First-principles data

Compound; Space group; System; Method; Remark; Result
cubic Mo; Im3̄m, No. 229; Mo-site Ir at an edge dislocation with b ∥ ⟨100⟩, slip vector ⟨100⟩ on (011), line sense along ⟨011⟩, one defect per 8.9 Å of dislocation length; r2SCAN on PBEsol geometries; this method missed its lab check in other metals; defect–dislocation interaction energy, with attraction counted as positive 1.50 eV
aqueous-phase scission of the indium–nitrogen bond in In(OH)F(H₂O)-NHIn(OH)₂(H₂O) (a molecular model for InN) by HF; -; 3 additional explicit H₂O, etchant at 1 mol L⁻¹, path starting with binding of the new group at the metal center; ωB97M-V/C-PCM//B3LYP-D4; "this method missed its lab check; includes the metal's uptake of water; the metal may hold too few waters; forms with a further bridge, which can be much lower, were left out"; "Gibbs free energy of the reactant complex relative to the separated reactants at 25 °C -86.2 kJ mol⁻¹; first transition-state free energy referenced to the reactants at infinite separation (indium–fluorine bond formation, 25 °C) -61.8 kJ mol⁻¹; G_rel of the intermediate after coordination of a new non-water ligand to the metal and before bond cleavage (25 °C, reference: separated reactants) -100.1 kJ mol⁻¹; product-complex free energy at 25 °C, referenced to the free reactants -110.5 kJ mol⁻¹"